With ωB97X-D3(BJ), we obtain for the gas-phase ligand exchange WCl5 + Ga(CH3)3 → W(CH3)Cl4 + Ga(CH3)2Cl a W-C bond length in the first product (bond formed by the reaction) of 2.07 Å, a Mayer bond index for the W-C bond formed in the first product of 1.13, a first product's Hirshfeld charge on tungsten of 0.53 e, a Ga-Cl bond length in the second product (bond formed by the reaction) of 2.17 Å, a BO_Mayer(Ga–Cl) of the new bond in product 2 of 1.04 and a q(Ga) (Hirshfeld, second product) of 0.53 e.